First-principles data

Calculations on orthorhombic MgNbB4 (No. 71) (spin-orbit: if heavy) with isotropic Eliashberg theory in r2SCAN yield an isotropic Eliashberg Tc (r2SCAN, SOC-corrected where applicable) of 0.0 K.
With r2SCAN meta-GGA, we obtain for calcite-type gallium orthoborate (No. 167) (temperature: 300) a lattice thermal conductivity along [001] at 300 K obtained by solving the BTE with r2SCAN force constants of 17.47 W/(m K).